According to DFT-HSE06, AgAlTe2 (I-42d) has a HSE06 bulk modulus of 45 GPa, a shear modulus calculated with the HSE06 hybrid functional of 18 GPa and a HSE06 Young's modulus of 48 GPa.